Calculated properties

Formula	Case	Theory	Shortest Mg-Ir distance from the solute [Å]	Bader charge of the Mg solute [e]	Voronoi volume of the Mg solute [Å³]
Mg at the Σ9 symmetric tilt grain boundary with [1-10] tilt axis and (221) habit plane in fcc Ir	solute at its minimum-energy site, area per solute 0.89 nm²	r²SCAN	2.69	1.65	14.6